Computed values

formula; space group; experiment; functional; remark; ΔE_f [eV/atom]
Zr₂Ti₂PdAu; #119; -; rMS-RPBEl; -; -0.4
Ag6Cu; R-3; -; GGA-PBEsol; -; 0.0
TaMo3Se2S4Te2; Cm; -; r²SCAN; doubtful: it includes the strain energy of another functional's geometry; -0.8
Ca₃Nb₃Ir₆Al₂Zn; #22; -; HSE; doubtful: it includes the strain energy of another functional's geometry; -0.6
In₂Te₅(I); -; In2Te5 (phase not stated): formation enthalpy = -191.7 kJ/mol; PET-OMat-S+D3(BJ) (machine-learned potential); -; -0.2
SnSi₂Ge₆C; #8; -; r²SCAN; -; 0.2
Ti₂ZrMoTe₈; #10; -; HSE; "not the ground state; doubtful: it includes the strain energy of another functional's geometry"; -0.7
wurtzite InN; P63mc; formation enthalpy = -4.8 kcal/mol (298 K); r2SCAN+rVV10; doubtful: it includes the strain energy of another functional's geometry; -0.2